Computed values

4H-SiC (P63mc), Si on C's site next to vanadium (V, which isn't a vacancy) on Si's site, 4H polytype, charge 0, spin 1/2, on the quasi-cubic site of C and the quasi-cubic site of Si, about C1 symmetry, nucleus: Si with 3 C at 1.88 to 1.89 Å and 1 Si at 2.19 Å, 3.77 Å from the atom with the most spin by HSE06 => N↑ − N↓ in the atom's Voronoi cell 0.007 electrons, site-projected net spin of s character (PAW sphere) 0.002 electrons, p-projected spin magnetization within the atom's PAW sphere 0.004 electrons
monoclinic HfO2 (P21/c), C on O's site next to interstitial Li, charge 0, spin 1/2, on the O site with 4 Hf at a mean 2.20 Å, about C1 symmetry, nucleus: Hf with 6 O at 2.03 to 2.25 Å and 1 C at 2.31 Å, 2.31 Å from the atom with the most spin by r²SCAN on HSE06 geometries => N↑ − N↓ in the atom's Voronoi cell 0.094 electrons